DFT results

formula; symmetry; method; formation energy [eV atom⁻¹]
AlB4Hf; No. 55; r²SCAN; -0.42
Be4HgSe5; No. 82; r2SCAN+rVV10; -0.77
In2TeS5; P-1; r2SCAN+rVV10; -0.46
Ga2NSc6; No. 225; r²SCAN; -0.83